DFT results

Calculations on a freestanding (001)-oriented monoclinic HfO<sub>2</sub> (P21/c) thin film with a thickness of 12 cation layers (bare) with one-shot HSE06 on r2SCAN+rVV10 orbitals and geometries (remark: not checked against measurements) yield a surface energy (mean of both faces) of 1.62 J/m2 and an energy relative to the bulk monoclinic (P21/c) phase of 222.4 meV per cation.
With PBEsol on r2SCAN+rVV10 geometries, we obtain for a free-standing (101) film of 5 cation layers cut from tetragonal (P42/nmc) ZrO2 (indexed on a 3.6 × 3.6 × 5.2 Å cell, with 2 × (O replaced by 2 F) on each face per 45 Å² cell) (remark: not checked against measurements) a surface energy (mean of both faces, relative to the crystal and free HF and H2O at 0 K) of -0.23 J/m2, an energy relative to the bulk monoclinic (P21/c) phase and free HF and H2O at 0 K of 13.2 meV per cation, an energy of the crystal that it was cut from relative to the bulk monoclinic (P21/c) phase of 78.7 meV per cation, an energy change from the bare film (per O replaced by 2 F, taking up HF and giving off H2O, negative if favorable) of -2.018 eV and a magnitude of the difference between its faces' vacuum levels of 0.00 eV.